RuO4 adsorbed on Ru(0001) with an O precoverage of 5.9 nm⁻², periodic surface cell of 1.02 square nanometres; rev-vdW-DF2 (remark: this method missed its lab check on clean surfaces; a bond is so stretched that an adsorbate may be little more than its pieces; an adsorbed state may be short-lived; a ligand has nearly left the adsorbed molecule); energy of adsorption (negative = exothermic) -3.45 eV
Al(N(CH3)2)F2 adsorbed on Al-terminated γ-TiAl(110); rev-vdW-DF2 (remark: this method missed its lab check); energy of adsorption (negative = exothermic) -2.52 eV; ΔEf (vs. Al(s), CH4(g), NH3(g), HF(g), H2(g)) -3.51 eV
SiH2Cl2 adsorbed on hydroxylated anatase TiO2(001), with 4.7 terminal OH per nm², coverage 0.78 per nm², intact; rev-vdW-DF2//r2SCAN+rVV10 (remark: not checked against measurements; partly dissociated, with a bond stretched by over 18%; the real surface's reconstruction is left out); adsorption energy, defined as E(adsorbate/surface) − E(surface) − E(free adsorbate) -0.52 eV
La(iPrCp)3 adsorbed on α-cristobalite SiO2(101) with 4.9 single silanols per nm², adsorbed without dissociation, 0.61/nm²; rev-vdW-DF2//r2SCAN+rVV10 (remark: the same calculation in r2SCAN+rVV10 missed its lab check); adsorption energy, defined as E(adsorbate/surface) − E(surface) − E(free adsorbate) -1.34 eV
SiH2(NHtBu)2 adsorbed on bare α-Al2O3(0001), adsorbed without dissociation, 0.73/nm²; r2SCAN+rVV10 (remark: not checked against measurements; partly dissociated, with a bond stretched by over 18%; a bond of the surface opens); adsorption energy, defined as E(adsorbate/surface) − E(surface) − E(free adsorbate) -3.21 eV
Sn(NMe2)4 adsorbed on chlorinated monoclinic HfO2(-111), with 2.3 terminal Cl and 6.9 bridging Cl per nm², adsorbed without dissociation, 0.76/nm²; ωB97M-V//r2SCAN+rVV10 (remark: not checked against measurements); adsorption energy, defined as E(adsorbate/surface) − E(surface) − E(free adsorbate) -0.79 eV
atomic Cl adsorbed on GaN(0001), with NH2 on three in four of the top Ga atoms and NH3 on the rest, coverage 0.95 per nm²; r2SCAN+rVV10 (remark: not checked against measurements; the slab has an unscreened polarization field); adsorption energy, defined as E(adsorbate/surface) − E(surface) − E(free adsorbate) -1.33 eV; adsorption energy referenced to half a gas-phase Cl2 molecule -0.02 eV
AlCl3 adsorbed on β-Si3N4(0001) with 6.0 Si-H and 6.0 NH per nm², coverage 0.67 per nm², intact; RPA@PBEsol//r2SCAN+rVV10 (remark: not checked against measurements; counts from the monomer, though the vapour can be largely dimers); adsorption energy, defined as E(adsorbate/surface) − E(surface) − E(free adsorbate) -1.39 eV